First-principles data

Compound & Symmetry & Theory & Cohesive energy [eV per atom] \\
\hline
Pb4FeSb6S14 & P21/c & r2SCAN meta-GGA & 3.34 \\